Calculated properties

SiSe₂ (110) on an orthorhombic CsPbBr₃ (010) substrate; r2SCAN+rVV10; separation work 0.23 J/m2; minimum interfacial distance 3.45 Å; dipole-induced potential shift at the interface -0.40 eV
HfS₂ (0001) on a Li₂AgSb (110) substrate; r2SCAN+rVV10; separation work 0.63 J/m2; minimum interfacial distance 2.44 Å; dipole-induced potential shift at the interface 1.07 eV
R-3m Bi4Se3(0001) on Fm-3m SrF2(111); r2SCAN+rVV10 (remark: this method failed a lab check: work of separation); separation work 0.28 J/m2
Pd₁₆S₇ (110) on a cubic GaN (110) substrate; r2SCAN+rVV10 (remark: this method failed a lab check: work of separation); separation work 2.19 J/m2